First-principles data

C6H4ClCu2N5 (Cc) by DFT-HSE06 → calculated min. direct gap 2.55 eV, calculated band-gap energy (incl. SOC) 2.41 eV
Ag5LaSe4 (No. 71) by DFT-HSE06 → calculated min. direct gap 0.43 eV, calculated band-gap energy (incl. SOC) 0.40 eV, calculated smallest same-k valence-to-conduction gap with SOC 0.40 eV
Be4SrLi2O6 (No. 130) by DFT-HSE06 → calculated min. direct gap 7.28 eV, calculated band-gap energy (incl. SOC) 7.25 eV
AgGa3B4O12 (No. 155) by DFT-HSE06 → calculated min. direct gap 0.22 eV
Ge3TeSe2 (No. 156) by DFT-HSE06 → calculated min. direct gap 0.82 eV, calculated band-gap energy (incl. SOC) 0.56 eV, calculated smallest same-k valence-to-conduction gap with SOC 0.80 eV
W2Se3S (No. 187) by GW (G0W0 from r2SCAN) → calculated min. direct gap 1.11 eV, QP weight at the VBM 0.76, QP weight at the CBM 0.76, calculated band-gap energy (incl. SOC) 0.90 eV, calculated smallest same-k valence-to-conduction gap with SOC 0.90 eV
WBe4O7 (No. 216) by DFT-r2SCAN → calculated min. direct gap 3.10 eV, calculated band-gap energy (incl. SOC) 2.95 eV
PdCo2Cs2Se4 (No. 69) by DFT-HSE06 → calculated min. direct gap 1.97 eV
HgY2I6 (No. 162) by DFT-HSE06 → calculated min. direct gap 2.95 eV, calculated band-gap energy (incl. SOC) 2.49 eV, calculated smallest same-k valence-to-conduction gap with SOC 2.93 eV
RbZn2BO3Cl2 (No. 155) by DFT-r2SCAN → calculated min. direct gap 4.78 eV
Sc2CHF (P3m1) by DFT-HSE06 → calculated min. direct gap 2.31 eV, calculated band-gap energy (incl. SOC) 1.94 eV
K2NaTlAs2 (Ibam) by r2SCAN+rVV10 → calculated min. direct gap 0.70 eV, calculated band-gap energy (incl. SOC) 0.66 eV
Hf2MnBa3O9 (No. 164) by DFT-HSE06 → calculated min. direct gap 3.59 eV, calculated band-gap energy (incl. SOC) 3.55 eV
Ta2NiZn2O8 (No. 15) by DFT-HSE06 → calculated min. direct gap 5.10 eV, calculated band-gap energy (incl. SOC) 4.74 eV
PdMgO3 (No. 161) by DFT-HSE06 → calculated min. direct gap 2.14 eV, calculated band-gap energy (incl. SOC) 2.14 eV
ZrMnRbF7 (No. 63) by DFT-HSE06 → calculated min. direct gap 6.01 eV
LaP2 (Cc) by DFT-HSE06 → calculated min. direct gap 1.31 eV, calculated band-gap energy (incl. SOC) 1.02 eV
C12H11N3OS (P-1) by DFT-HSE06 → calculated min. direct gap 2.95 eV, calculated band-gap energy (incl. SOC) 2.76 eV
VAlO3 (No. 11) by r2SCAN+U → calculated min. direct gap 2.12 eV
Ag4Rb2S3 (No. 12) by DFT-HSE06 → calculated min. direct gap 0.94 eV, calculated band-gap energy (incl. SOC) 0.93 eV
AcN2O6Br (No. 15) by DFT-HSE06 → calculated min. direct gap 4.40 eV, calculated band-gap energy (incl. SOC) 4.24 eV, calculated smallest same-k valence-to-conduction gap with SOC 4.31 eV
NiK3O2 (No. 136) by DFT-HSE06 → calculated min. direct gap 3.04 eV
Ba2LaNbO6 (Pn-3) by DFT-r2SCAN → calculated min. direct gap 3.60 eV
CuCm2(SO4)2(TeO3)2 (No. 2) by DFT-HSE06 → calculated min. direct gap 4.36 eV, calculated band-gap energy (incl. SOC) 4.34 eV
C24H19NO5S (No. 1) by DFT-HSE06 → calculated min. direct gap 3.77 eV, calculated band-gap energy (incl. SOC) 3.67 eV
La5O10Se2Cl3 (No. 12) by DFT-HSE06 → calculated min. direct gap 5.35 eV, calculated band-gap energy (incl. SOC) 5.30 eV
InZnAgTe3 (No. 8) by DFT-HSE06 → calculated min. direct gap 1.02 eV, calculated band-gap energy (incl. SOC) 0.86 eV, calculated smallest same-k valence-to-conduction gap with SOC 0.86 eV
AlScO3 (No. 11) by DFT-HSE06 → calculated min. direct gap 6.97 eV, calculated band-gap energy (incl. SOC) 6.78 eV
O2PdF5 (No. 1) by DFT-HSE06 → calculated min. direct gap 1.65 eV
AgRbPS3 (No. 12) by r2SCAN+rVV10 → calculated min. direct gap 2.07 eV
orthorhombic FeLi3F6 by DFT-HSE06 → calculated min. direct gap 6.15 eV
PtBe2Br8 (No. 12) by r2SCAN+rVV10 → calculated min. direct gap 1.64 eV, calculated band-gap energy (incl. SOC) 1.56 eV